DFT results

At the r²SCAN level, heavily doped InAs (F-43m) with 3.12% substitution of In by Hf ([Hf] = 5.6×10²⁰ cm⁻³) (periodically repeated neutral impurity, at the pure host's r2SCAN+rVV10 lattice constants, SOC not included) (remark: not checked against measurements; dopant states pin the Fermi level, so the carrier count is an estimate) shows a mean position of the majority-spin Hf d resonance in the conduction band with respect to the valence band top of 1.50 eV, a minimum energy of the spin-majority Hf d level in the CB, measured from the valence band maximum of 1.42 eV, a majority-spin Hf d CB resonance, upper edge above E_v of 1.64 eV, a majority-spin CB Hf d level occupation of 20 % and a Hf-projected weight of the spin-majority Hf d states in the conduction band of 53 %.